{"formula": "MgS", "sg": "P6_3mc", "xc": "DFT-PBE", "hole mass (harmonic mean over directions) [m_e]": 0.771}
{"formula": "InAl3Sb4", "sg": "Pmm2", "case": "-1.5% biaxial strain in the (100) plane", "xc": "DFT-PBE", "remark": "doubtful", "mean electronic relative permittivity": 13.95, "long-wavelength refractive index (mean over directions)": 3.735}
{"formula": "ordered In0.5Ga0.25Al0.25P", "sg": "Pmm2", "xc": "PET-OMAD-S (machine-learned potential)", "formation energy [eV per atom]": -0.33}
{"formula": "NiCo2S4", "sg": "Fd-3m", "case": "+1.5% biaxial strain in the (001) plane", "xc": "DFT-PBEsol", "volume [Å³ per atom]": 14.1}
{"formula": "Ta", "sg": "Fm-3m", "xc": "TPSS", "density of states within about 0.2 eV of the Fermi level [states/eV per atom]": 1.224, "mean Fermi velocity [10⁵ m/s]": 5.558}
{"formula": "BaMnPd2", "sg": "P4/mmm", "xc": "DFT-PBEsol", "density of states within about 0.2 eV of the Fermi level [states/eV per atom]": 0.482, "mean Fermi velocity [10⁵ m/s]": 4.596, "spin polarisation near the Fermi level [%]": 12.28, "largest spin moment on one atom [μB]": 3.977}
{"formula": "ordered In0.5Ga0.5Te", "sg": "I4/mcm", "xc": "DFT-PBEsol", "lowest optical phonon at the zone centre (negative if imaginary) [cm⁻¹]": -41.82}
{"formula": "Pd4Au3Ag2Sn3", "sg": "P-3m1", "xc": "DFT-PBEsol", "formation energy [eV per atom]": -0.28}